Simulation summary

| Compound | Symmetry | System | Theory | Enthalpy of formation [eV atom⁻¹] | measured |
|---|---|---|---|---|---|
| Cu₁₆Cd₇PdO₃₂ | I-4, No. 82 | - | r2SCANh | -0.76 | - |
| Zr2Cu2Ga3 | Cmcm | - | DFT (r2SCAN) | -0.51 | - |
| Ag₄Cu₈PtP₃S₁₆ | P1, No. 1 | - | DFT (r2SCAN) | -0.28 | - |
| half-Heusler yttrium palladium bismuthide | - | - | r2SCAN+rVV10 | -1.05 | - |
| Cu2BeSiTe4 | I-4 | - | r2SCAN+rVV10 | -0.19 | - |
| manganese orthovanadate | Cmce, No. 64 | - | r2SCAN+U | -2.30 | - |
| ZrTaC₂ | R-3m, No. 166 | - | DFT (r2SCAN) | -0.89 | - |
| Ag16Cd8PtSi7O32 | P1 | - | DFT (r2SCAN) | -1.32 | - |
| In(TeO₃)F | P2₁/c, No. 14 | - | HSE06+D3 | -1.60 | - |
| trititanium pentoxide | C2/m, No. 12 | spin-unpolarized | DFT (r2SCAN) | -3.23 | Ti3O5 (C2/m): formation enthalpy = -2459.4 kJ/mol, or -3.1862 eV/atom (298 K) |
| TaCoOs | P6₃/mmc, No. 194 | - | DFT (r2SCAN) | -0.23 | - |
| CsLu₃Cu₂Te₆ | C2/m, No. 12 | - | r2SCAN+rVV10 | -1.20 | - |